{"formula": "rhombohedral ordered Zr0.2Ti0.8N", "sg": "R-3m", "case": "+1.6% biaxial strain in the (10-10) plane", "xc": "GFN1-xTB (tight binding)", "average volume per atom [A^3/atom]": 9.5}
{"formula": "rhombohedral ordered Mg0.5Zn0.5O", "sg": "R-3m", "case": "+3% uniaxial strain along [0001]", "xc": "MACE-MPA-0 (machine-learned potential)", "average volume per atom [A^3/atom]": 10.1}
{"formula": "rhombohedral FeCuC2O6", "sg": "R-3", "case": "-2.25% biaxial strain in the (0001) plane", "xc": "PBE+D2", "calculated energy band gap [eV]": 0.00}
{"formula": "tetragonal In2AgGe2", "sg": "I41/amd", "xc": "rSCAN", "remark": "doubtful: it includes the strain energy of another functional's geometry", "formation energy per atom [eV/atom]": 0.25}
{"formula": "cubic V3Si", "case": "on the lattice of V3Ge", "xc": "WC", "remark": "doubtful: the average over energy may be far from the value at the Fermi level itself, and can even change the other way", "N(E) within ~0.2 eV of EF [states/eV per atom]": 1.575}
{"formula": "trigonal ZnCd2Te3", "sg": "P3m1", "case": "-1.2% biaxial strain in the (0001) plane", "xc": "DFT-PBE", "strain energy [meV/atom]": 2.444, "average of the two in-plane principal stresses (tension taken as positive) [GPa]": -0.863}
{"formula": "cubic CdAuSb", "sg": "F-43m", "case": "+2.4% uniaxial strain along [001]", "xc": "DFT-PBE", "N(E) within ~0.2 eV of EF [states/eV per atom]": 0.307, "mean Fermi velocity ⟨vF⟩ [10⁵ m/s]": 8.749, "strain energy [meV/atom]": 1.224, "longitudinal stress in uniaxial tension (+) or compression (−) [GPa]": 0.756}
{"formula": "Pt6GeSi2", "sg": "P-62m", "case": "-2% biaxial strain in the (0001) plane", "xc": "DFT-PBE", "remark": "doubtful", "strain energy [meV/atom]": 4.490}
{"formula": "orthorhombic Nb2TiHfN4", "sg": "Pmm2", "case": "-1.5% biaxial strain in the (001) plane", "xc": "PET-MAD-S 1.6 (machine-learned potential)", "strain energy [meV/atom]": 7.024, "average of the two in-plane principal stresses (tension taken as positive) [GPa]": -7.108}
{"formula": "orthorhombic Al5Ta3", "sg": "Pmmm", "xc": "PET-MAD-S 1.6 (machine-learned potential)", "average volume per atom [A^3/atom]": 16.0}
{"formula": "orthorhombic Nb7ZrN8", "sg": "Pmmm", "xc": "vdW-DF-C09", "formation energy per atom [eV/atom]": -1.56}
{"formula": "CsKClI", "sg": "R3m", "case": "+1.12% shear strain between [1-100] and [0001]", "xc": "DFT-PBE", "strain energy [meV/atom]": 0.143, "shear stress [GPa]": 0.092}
{"formula": "CuScF4", "sg": "Cmmm", "case": "at 1 GPa", "xc": "DFT (LDA)", "calculated minimum direct band gap [eV]": 0.930}
{"formula": "GaIn5Te2Se4", "case": "atomically thin sheet, +1.5% biaxial strain in its plane", "xc": "revPBE", "remark": "doubtful", "ionization potential (IP) [eV]": 5.49}
{"formula": "orthorhombic SnZr2HfO8", "sg": "C222", "xc": "DFT (r2SCAN)", "calculated density [g/cm³]": 5.960, "average nearest-neighbor distance ⟨dNN⟩ [Å]": 2.061, "lattice constant a [Å]": 5.639, "lattice parameter b [Å]": 10.65, "cell parameter along the c axis [Å]": 5.638, "average Sn-site bond length (6 nearest neighbors) [Å]": 2.071}
{"formula": "BaAl2TiO6", "sg": "Imm2", "xc": "SevenNet-0 (machine-learned potential)", "remark": "without LO-TO splitting", "highest optical phonon frequency at Γ [1/cm]": 826}